formula; space group; case; theory; theoretical lowest direct band-gap energy E_dir [eV]
trigonal Zn₃MgSe₂Te₂; P3m1; -3.6% biaxial strain in the (0001) plane; GW (G0W0@r2SCAN); 1.922
Ruddlesden-Popper strontium orthotitanate; -; +2.25% shear strain between [001] and [110]; DSH; 4.899
cubic perovskite RbZnF3; Pm-3m; -; DD-RSH-CAM; 11.64
α-tetrafluoromethane; C2/c; at 4 GPa; r2SCAN+D3(BJ); 11.19